Simulation summary

Ir(111) with adsorbed AsH3 and no other surface species or termination layer, associative (non-dissociative) adsorption at 0.98 nm⁻² by rev-vdW-DF2 (remark: at best metastable, as a reacted form is lower in r2SCAN+rVV10) → shortest bond from adsorbate As to surface Ir 2.40 Å